Crystal, System, Method, Remark, Result
Al29.7Y4.7Zr4.7O60.9 glass, -, r2SCAN+rVV10, a learned potential made the glass, electronic dielectric constant 3.17; static dielectric constant 11.2
"Hf–Al–Si–O–N glass (34.9 at.% Hf, 1.9 at.% Al, 1.9 at.% Si, 30.6 at.% O and 30.6 at.% N)", -, r2SCAN+rVV10, a learned potential made the glass; this method failed its lab check; its conductivities tend to be low, Allen-Feldman thermal conductivity (600 K) 0.943 W/(m K)
"Te–O–B glass (19.4 at.% Te, 63.9 at.% O and 16.7 at.% B)", -, r2SCAN+rVV10, a learned potential made the glass, electronic dielectric constant 3.75; static dielectric constant 14.6
Nb21.4La10.1O68.6 glass, -, r2SCAN+rVV10, a learned potential made the glass, electronic dielectric constant 4.36; static dielectric constant 23.9
In2O3 glass, "H interstitial, arithmetic mean over sites, Fermi level at EV, with respect to molecular H2", r2SCAN meta-GGA, the same calculation in HSE06 failed its lab check; a learned potential made the glass, formation energy (charge +1) -2.55 eV
In35.8Sn3.5O60.7 glass, -, r2SCAN+rVV10, a learned potential made the glass, harmonic heat capacity (500 K) 0.414 J/(g K); harmonic heat capacity (600 K) 0.425 J/(g K)
amorphous Sb47Ge23Te30, -, r2SCAN+rVV10, a learned potential made the glass; this method failed its lab check; its conductivities tend to be low, Allen-Feldman thermal conductivity (600 K) 0.160 W/(m K)
amorphous In66Ga24Sn10 oxide, -, r2SCAN+rVV10, a learned potential made the glass, Cahill-Pohl minimum thermal conductivity at 300 K 0.95 W/(m K); Cahill-Pohl minimum thermal conductivity at high temperature 1.1 W/(m K); longitudinal speed of sound 5.25 km/s; transverse speed of sound 2.61 km/s
amorphous LaAlO3, "O vacancy, mean over sites", HSE06 hybrid DFT, this method missed its lab check; a learned potential made the glass; only 3 of 6 sites gave a value, vertical level above valence band (charge -2 to -1) 4.00 eV; vertical level below conduction band (charge -2 to -1) 1.20 eV
amorphous Si65Mg35 oxynitride with 17% N, -, r2SCAN meta-GGA, a learned potential made the glass, static dielectric constant 7.475
amorphous Sb21S79, -, r2SCAN+rVV10, a learned potential made the glass; its conductivities tend to be high, Cahill-Pohl minimum thermal conductivity at 300 K 0.32 W/(m K); Cahill-Pohl minimum thermal conductivity at high temperature 0.32 W/(m K); longitudinal speed of sound 2.52 km/s; transverse speed of sound 1.36 km/s
La2O3 glass, Si dopant on a La site, HSE06 hybrid DFT, this method missed its lab check; a learned potential made the glass, standard deviation over sites of the vertical level above valence band (charge -1 to 0) 0.28 eV
amorphous Ni70Pd30, -, r2SCAN meta-GGA, a learned potential made the glass; some cells are partly ordered, harmonic heat capacity (500 K) 0.333 J/(g K); harmonic heat capacity (600 K) 0.336 J/(g K)
"C:H glass (73 at.% C and 27 at.% H, ρ = 2.692 g/cm³)", -, r2SCAN+rVV10, a learned potential made the glass; the glass is under strong stress; this method failed its lab check; its conductivities tend to be low, Allen-Feldman thermal conductivity (100 K) 0.435 W/(m K); Allen-Feldman thermal conductivity (150 K) 0.819 W/(m K); Allen-Feldman thermal conductivity (200 K) 1.21 W/(m K); Allen-Feldman thermal conductivity (250 K) 1.57 W/(m K); Allen-Feldman thermal conductivity (400 K) 2.36 W/(m K); Allen-Feldman thermal conductivity (500 K) 2.69 W/(m K)
amorphous Al85Hf15 oxide, -, r2SCAN+rVV10, a learned potential made the glass, density 4.47 g/cm³
AsSbTeSe glass (atomic ratio As:Sb:Te:Se = 35:31:13:21), -, r2SCAN+rVV10, a learned potential made the glass; its conductivities tend to be high, Cahill-Pohl minimum thermal conductivity at 300 K 0.28 W/(m K); Cahill-Pohl minimum thermal conductivity at high temperature 0.29 W/(m K); longitudinal speed of sound 2.38 km/s; transverse speed of sound 1.30 km/s